{"formula": "tetragonal SrBaHf2O6", "sg": "#123", "xc": "vdW-DF-cx", "E_form [eV atom⁻¹]": -3.65}
{"formula": "tetragonal PtMn", "sg": "#123", "xc": "LDA (VWN)", "remark": "not the ground state", "density of states within about 0.2 eV of the Fermi energy [states/eV per atom]": 0.767, "average band velocity magnitude at EF [10⁵ m/s]": 4.234, "spin polarisation near the Fermi level [%]": -4.69, "maximum site-projected spin moment [Bohr magnetons]": 3.637, "experimental value": "ordered moment 4.3 μB (for Mn, neutron diffraction)"}